Computed values

## AlGaSbBi in I212121
hybrid DFT (HSE06) results
remark: doubtful: it includes the strain energy of another functional's geometry
energy of mixing from Ga2SbBi and Al2SbBi in the I-42d structure: 5.926 meV/atom

## ordered Al1.5Ga0.5SbBi in C2
DFT-PBE results
energy of mixing from Ga2SbBi and Al2SbBi in the I-42d structure: 3.098 meV/atom